Simulation summary

Ta occupying Al sites at the coincidence-lattice interface of RuAl(110) against Ti-terminated TiN(111), one solute per 1.64 nm² of interface, lattice-matched at 13:21 surface cells with a 11.3° twist, mismatch strain of 1.7% and -1.2% taken up by TiN | r²SCAN (remark: not checked against measurements; an idealized interface, with no sites tried inside the TiN) | segregation energy from a substitutional site in bulk RuAl (negative if bound) (most stable site): 0.06 eV
Si substituting for Ru at the Σ7 (321)[-111] symmetric tilt grain boundary in CsCl-type RuAl, substituting on the most compressed Ru site, one solute atom per 1.00 nm² | r²SCAN (remark: not checked against measurements) | segregation energy from a substitutional site in bulk RuAl (negative if bound): -1.05 eV